Q: What does LAK on r2SCAN geometries give for an In atom (bonded to 6 O at 2.06 to 2.46 Å) in amorphous In-Zn oxide (In:Zn = 5:1) (defect-free, quenched sample 3) (remark: such values missed their lab check, which had only other elements; a learned potential made the glass)?
A: The C_Q(¹¹⁵In) is 296 MHz.

Q: What does LAK on r2SCAN geometries give for an In atom (bonded to 5 O; 3.56 Å from the defect) at interstitial H (charge -1; as H on metal; nearest metals In at 1.8 Å, In at 2.0 Å, Ga at 3.2 Å, Zn at 3.3 Å and Ga at 3.5 Å) in non-crystalline In–Ga–Zn oxide with [In]:[Ga]:[Zn] = 3:1:1 (remark: such values missed their lab check, which had only other elements; a learned potential made the glass; usually not the lowest form at this charge)?
A: The C_Q(¹¹⁵In) is 230 MHz.